compound  symmetry  system  functional  largest lasting moment of a d shell in the paramagnet [μB]  largest instantaneous moment of a d shell [μB]
MnNi2Ga3  P4/mmm  (110) surface, 3.9 Å film  PBEsol+DMFT  3.797  3.895